crystal & space group & system & method & remark & result \\
\hline
HfO2 (amorphous, 6.7 surface OH per nm²) & - & surface Hf atom (bonded to 6 O, and to N of the adsorbate; 2.9 Å below the adsorbate-free surface's top heavy atom) beside intact adsorbed Mo(NMe2)4, coverage 0.84 × 10¹⁴ cm⁻² & PBEsol ΔSCF on r²SCAN+rVV10 geometries & its lab check passed, but had no case like this; one small patch, and a learned potential made the glass; a lower magnetic state wasn't used; its calibration, in a metal, may not carry over; at best metastable, as a reacted form is lower; less sure, as electrons probably drifted into a level that the hole pulls down; less sure for a transition metal in a compound & BE(Hf 4f7/2) relative to E_vac of the surface prior to adsorption (single-line experimental calibration) 20.42 eV \\
amorphous In-Ga-Zn oxide (In:Ga:Zn = 2:3:1) & - & O atom (bonded to 2 In, 1 Ga and 1 Zn at 1.84 to 2.25 Å), defect-free, quenched sample 4 & r²SCAN with semicore states & such values missed their lab check; a learned potential made the glass & ¹⁷O quadrupolar coupling constant C_Q 1.90 MHz \\
one adsorbed Ag atom on an Ru(10-10) substrate & - & - & DFT-PBEsol & the same calculation in r2SCAN+rVV10 missed its lab check on barriers & minimum activation energy for surface diffusion by hopping 0.165 eV; hopping diffusion barrier along the second easiest direction 0.665 eV \\
pre-reactive complex for gas-phase ligand exchange between W(CH3)3Cl3 and Al(CH3)3 to form W(CH3)4Cl2 and Al(CH3)2Cl & - & multiplicity: singlet & ωB97X-D3(BJ) & - & W–Cl separation for the bond that undergoes scission in the reaction 2.40 Å; MBO of the W–Cl bond that breaks in the reaction 0.80; Al–C separation for the bond that undergoes scission in the reaction 1.98 Å; MBO of the Al–C bond that breaks in the reaction 1.00; tungsten–carbon distance for the bond that the reaction forms 3.90 Å; bond order (Mayer) of the W–C bond formed on going from reactants to products 0.05 \\
alpha-quartz SiO2 & P3221 & S on O's site next to Sn on Si's site, charge -1, spin 1/2, about C1 symmetry, nucleus: O with 1 Si at 1.58 Å and 1 Sn at 1.98 Å, 1.98 Å from the atom with the most spin & DFT-HSE06 & - & isotropic part of the ¹⁷O hyperfine tensor -36.9 MHz; anisotropic part b of the ¹⁷O hyperfine interaction (A∥ = a_iso + 2b) -5.63 MHz; ¹⁷O quadrupole coupling constant -4.48 MHz; asymmetry parameter of the electric-field-gradient (EFG) tensor 0.58; Voronoi spin population of the atom 0.035 electrons; s-orbital spin population in the atom's PAW sphere 0.004 electrons \\
the reaction Si2H6* → SiH3SiH2* + H* on Ni/Si-terminated NiSi(111) precovered with 1.3 iPr-amd per nm² & - & 1.54 nm² cell, iPr-amd: N,N'-diisopropylacetamidinate & r²SCAN+rVV10//rev-vdW-DF2 & the same calculation in rev-vdW-DF2 missed its lab check on clean surfaces' barriers; the layer rearranges into a higher form than its reference, and a lower one may exist; the barrier may be far too high, as the top wasn't joined to the reactant; any barrier to entering the layer is left out; no saddle, as the path falls straight to the products & highest energy on the proposed pathway, relative to the vapor-phase reactant -0.44 eV \\
CuCl(110) slab & - & reaction Cu* + Cl* + C2H6(g) → Cu(C2H5)* + HCl(g) at a top Cu atom (originally bonded to 3 Cl), 1.60 nm² surface cell & ωB97M-V//r²SCAN+rVV10 & not checked against measurements; the whole slab distorted, so it may not be the real surface & ΔE_uptake of the ligand 2.07 eV \\
bare W(110) & - & reaction F* + SiF3* → SiF4 (ligand's removal by a reducing agent's fragment; following SiF4 → SiF3* + F*; the grafted Si is bonded to three W of the surface), 1.13 nm² cell & RPBE//r²SCAN+rVV10 & not checked against measurements & reaction energy to the separated products 0.13 eV; energy of reaction to the adsorbed products (desorption not included) 0.41 eV; energy required to desorb the gaseous product -0.27 eV \\
amorphous Si3N4 with 4.3 NH2 and 4.3 NH per nm² & - & etch step (*N)3SiF + HCl(g) → (*N)2SiClF + *NH (HCl breaking the Si-N back bond), at the Si that starts bonded to F at 1.61, N at 1.74, N at 1.74 and N at 1.75 Å, whose 1.74 Å bond breaks, 1.16 nm² cell & HSE06-D3(BJ)//r²SCAN+rVV10 with a CCSD(T) cluster correction & r2SCAN+rVV10 missed its lab check on barriers; a higher saddle may lie on the way; a proton is already shared or passed in the adsorbed state; its edge-sharing tetrahedra may be unusually reactive; one patch of a glass that a learned potential made; one site of one small amorphous model; the saddle covers only a later part of the step; the surface is metastable, as it has a lower form & E(TS) − E(adsorbed reactants) 2.38 eV \\
NH overlayer on Ir(100) & - & surface cell area 1.19 nm² & r²SCAN+rVV10//rev-vdW-DF2 & the surface itself rearranges; at best metastable in rev-vdW-DF2; a forced packing, past saturation & adsorbate formation energy averaged over the layer, 14.3 nm⁻², with chemical potentials set by NH3(g) and H2(g) 0.58 eV \\
initially unpassivated tantalum (110) surface with chlorine adsorbed to an areal density of 19.6 atoms/nm² & - & reaction 1/2 Cl2(g) → Cl(surface), 0.92 nm² surface cell & r²SCAN+rVV10 & this method missed its lab check; a rebuilt layer, which a real surface needn't reach & coverage-averaged reaction energy, 0 → this coverage -2.33 eV; mean ΔE_rxn from 13.0 nm⁻² up to this coverage -1.13 eV \\
H2* → 2 H* on acac-precovered Mo(321) (2.4 acac/nm²) & - & 1.67 nm² cell, acac: acetylacetonate & harmonic transition-state theory on RPBE//rev-vdW-DF2 & it may split as it lands & log10 of the forward rate constant in s⁻¹ at 200 °C 13.0; log10 of the forward rate constant in s⁻¹ at 300 °C 13.1; log10 of the forward rate constant in s⁻¹ at 400 °C 13.1 \\
3C-SiC (F-43m) with Mn on 3.12% of the C sites (1.5×10²¹ cm⁻³) & - & periodic array of neutral dopants, at the undoped r2SCAN lattice, site symmetry m, no spin-orbit coupling & LAK on r²SCAN geometries & not checked against measurements; another form is close in energy, and other methods may prefer it & doping-induced conduction band edge shift (aligned at the host cores) 0.196 eV; conduction-band-edge spectral weight after doping 71 %; manganese character of the conduction band edge 21 %; exchange splitting of the conduction band minimum (minority minus majority spin) -0.017 eV \\
polar orthorhombic (Pca21) HfO2 with Y on 3.12% of the cation sites and V on 3.12% of the cation sites & - & stress-free, one quasi-random Hf30YVO64 cell & r²SCAN+rVV10 & not checked against measurements & unit-cell parameter a 5.252 Å; unit-cell edge b 5.019 Å; c lattice parameter 5.050 Å \\
amorphous Ir45Ta55 with one added K atom & - & relaxed from the largest voids, site-averaged & DFT-r2SCAN & a learned potential made the glass & Bader charge of K at its equilibrium site 0.53 e; V_Bader(K) at the energy minimum 13.6 Å^3; μ(K) at the equilibrium site 0 μB; nearest-neighbour distance from K at its equilibrium position 2.69 Å \\
N diffusion into the Sc-terminated ScSi(010) surface & - & axes c < a < b, 1.7 N atoms/nm², from the most stable surface site to the most stable site within 2.15 Å below the surface & BEEF-vdW + harmonic transition-state theory on rescaled rev-vdW-DF2 geometries and vibrations & not checked against measurements; run without spin, though it may be magnetic & log₁₀ rate constant (s⁻¹) at 200 °C -5.5; log₁₀ rate constant (s⁻¹) at 300 °C -2.3; log₁₀ rate constant (s⁻¹) at 400 °C -0.1 \\
amorphous InGaZnO4 & - & O atom (bonded to 2 In, 1 Ga and 1 Zn; 2.72 Å from the defect) at an O vacancy holding one H (charge -1; as H on metal; the missing O was bonded to 3 In and 1 Zn; nearest metals In at 1.7 Å, Zn at 1.7 Å, In at 2.1 Å, In at 2.5 Å and Ga at 3.6 Å) & HSE06 on r²SCAN geometries & such values missed their lab check; a learned potential made the glass; it may ionize in a larger cell; metals trap two of the electrons, and in HSE06 such forms are almost never as stable as charge +1; the sign means little, as η is near 1 & ¹⁷O quadrupolar coupling constant C_Q 2.65 MHz \\
B diffusion along the Cu(111)/Ru(0001) coincidence interface & - & commensurate 13:12 supercell, rotated 16.1°, with Ru strained -2.7%/-2.7% & DFT-r2SCAN & this method missed its lab check; an idealized interface & interstitial B migration energy along [-101] 0.81 eV; interstitial B migration energy along [1-21] 0.81 eV \\
gas-phase conversion of Al(CH3)2Cl to Al(CH3)2(PH2) via protonolysis by PH3 with release of HCl & - & - & transition-state theory with Eckart tunneling on ωB97M-V//ωB97X-D3(BJ) & this method missed its lab check on rates & log10 of the per-collision reaction probability at 100 °C in the high-pressure limit -20.5; log10 of the per-collision reaction probability at 200 °C in the high-pressure limit -17.0; log10 of the per-collision reaction probability at 300 °C in the high-pressure limit -14.7; log10 of the per-collision reaction probability at 400 °C in the high-pressure limit -13.1 \\
F/Si(110) at a coverage of one F on every top-layer Si atom & - & etch step F2(g) → F (on the site's own Si and its neighbour Si) + F (on the site's own Si), with the surface's Si-Si parted (the first reaction of F2 near the Si-Si back bond of (*Si)(*SiF)SiF2; once the site has reacted with 1 F2), 1.25 nm² surface cell & transition-state theory on rev-vdW-DF2//r²SCAN+rVV10 & r2SCAN+rVV10 missed its lab check on barriers; another bond may react more easily & log10(r/s⁻¹) for barrier crossing per vacant site from the gas at 1 Torr and 25 °C 4.8; log10(r/s⁻¹) for barrier crossing per vacant site from the gas at 1 Torr and 250 °C 4.3; log10(r/s⁻¹) for barrier crossing per vacant site from the gas at 1 Torr and 600 °C 4.1 \\
Ba-substituted polar orthorhombic Hf0.5Zr0.5O2 with Ba on 6.25% of cation sites and 3.12% of the O sites vacant to compensate it & - & (111) film, 0% epitaxial strain, one Hf15Zr15Ba2O62 SQS supercell & DFT-PBEsol & not checked against measurements & ⟨ε^S⟩, static relative permittivity 24.9; out-of-plane static dielectric constant at fixed strain 25.6; mean high-frequency relative permittivity 5.26; static k value along the long a-axis at fixed strain 22.6; clamped static relative permittivity along b 25.2; κ along the polar axis c (static, fixed strain) 26.8 \\
CH3CH2CHC on the mixed aluminum/ruthenium-terminated RuAl (110) surface & - & - & rev-vdW-DF2 & this method missed its lab check & formation energy relative to CH4(g) and H2(g) 2.72 eV \\
amorphous In-Ga oxide (In:Ga = 1:2) & - & Ga atom (bonded to 5 O at 1.89 to 2.04 Å), defect-free, quenched sample 3 & r²SCAN with semicore states & such values missed their lab check; a learned potential made the glass & nuclear quadrupole coupling constant C_Q of ⁷¹Ga 14.1 MHz \\
gaseous Mo(NtBu)Cl & - & name: (tert-butylimido)chloromolybdenum & G0W0@ωB97X-D3(BJ)//ωB97X-D3(BJ) & not checked against measurements & binding energy of occupied level 7 counted down from the HOMO, degenerate levels counted once 11.9 eV; binding energy of occupied level 8 counted down from the HOMO, degenerate levels counted once 12.7 eV; binding energy of occupied level 9 counted down from the HOMO, degenerate levels counted once 13.3 eV; binding energy of occupied level 10 counted down from the HOMO, degenerate levels counted once 13.5 eV; binding energy of occupied level 11 counted down from the HOMO, degenerate levels counted once 14.3 eV; binding energy of occupied level 12 counted down from the HOMO, degenerate levels counted once 15.6 eV \\
Si0.5Ge0.5(100)-2×1 with one Cl saturating the dangling bond of each dimer atom & - & etch step (*Si)GeCl3 → *SiCl + GeCl2(g) (GeCl2 leaving; once the site has reacted with 2 HCl), cleaving the 2.15 and 2.43 Å bonds of the Ge initially bound to Cl (2.15, 2.15, 2.15 Å) and Si (2.43 Å), 1.22 nm² slab cell & transition-state theory on r²SCAN+rVV10 & this method missed its lab check on barriers; includes the strain of a crowded layer; one random arrangement of the alloy & log10 rate constant for passage through the transition state (s⁻¹, T = 25 °C) -1.7; log10 rate constant for passage through the transition state (s⁻¹, T = 250 °C) 4.6; log10 rate constant for passage through the transition state (s⁻¹, T = 600 °C) 7.9 \\
cubic diindium trioxide & - & substitutional P impurity at the O site, charge +2, spin 1/2, about C1 symmetry, nucleus: O with 4 In at 2.13 to 2.25 Å, 2.95 Å from the atom with the most spin & r²SCAN on HSE06 geometries & this charge is never the stable one & ¹⁷O quadrupole coupling constant 1.82 MHz; Voronoi spin population of the atom 0.052 electrons \\
one N2 molecule on free-standing graphene containing a divacancy with 4 N atoms substituted at its rim & - & physisorbed & r²SCAN+rVV10 & - & intramolecular N–N distance 1.099 Å; largest atomic shift in the 2D host lattice 0.02 Å; magnetic moment from the integrated net spin density 0.00 μB \\
AlN(10-10), with one OH on each top Al and one H on each top N & - & recoil ejection of Al from the surface, kick along the outward normal to the Al atom, which has 4 Al-N bonds to the surface and lies 3.09 Å below the highest atom, 0.93 nm² cell at 0 K, one trajectory after a recoil of 24.74 eV & r²SCAN molecular dynamics & - & Al rise (t = 33.95 fs) 3.51 Å; Al rise (t = 40.93 fs) 4.01 Å; Al rise (t = 48.95 fs) 4.54 Å; Al rise (t = 57.21 fs) 5.01 Å; Al rise (t = 68.11 fs) 5.53 Å; Al rise (t = 81.44 fs) 6.03 Å \\
SiH2Cl2 adsorbate on a bare m-ZrO2(001) slab & - & 0.93 intact molecules per nm² & ωB97M-V//r²SCAN+rVV10 & not checked against measurements; the surface is metastable, as it has a lower form; at best metastable, as a reacted form is lower in r2SCAN+rVV10; a bond of the surface opens & Ead (negative values indicate attraction to the surface) -2.39 eV \\
carborundum & P6_3mc & Si-site Mo at an a-type TED, polytype 4H, 1/3⟨11-20⟩(1-100) slip system, ξ = [0001], minimum-energy core among those found, linear defect density of 1 per 10.1 Å & DFT-r2SCAN & this method missed its lab check in Si; may not be converged with the cell's size; a better reconstructed core would probably bind less & binding energy to the dislocation in charge state 0 (positive = attractive) 3.73 eV \\
dipalladium silicide & P-62m & Fe diffusion via vacancies, substitutional on the Pd site, paired with V_Pd & PBEsol on r²SCAN geometries & not checked against measurements; a lower path may be missing; activation energies built on it missed their lab check & migration energy in the (001) plane 1.07 eV; upper bound on the barrier to 3D long-range migration, Em 1.07 eV; highest saddle-point energy for solute jumps, relative to the most stable solute–vacancy pair 1.07 eV \\
amorphous In-Ga-Zn oxide (In:Ga:Zn = 1:2:1) & - & O atom (bonded to 1 In, 2 Ga and 1 Zn; 2.67 Å from the defect) at an O vacancy holding one H (charge -1; as H on metal; the missing O was bonded to 1 In and 2 Ga; nearest metals Ga at 1.7 Å, Ga at 2.1 Å, Ga at 2.5 Å, In at 3.2 Å and In at 3.4 Å) & LAK on r²SCAN geometries & such values missed their lab check; a learned potential made the glass; metals trap two of the electrons, and in HSE06 such forms are almost never as stable as charge +1; includes a lasting rearrangement of the glass & ¹⁷O quadrupolar coupling constant C_Q 1.75 MHz \\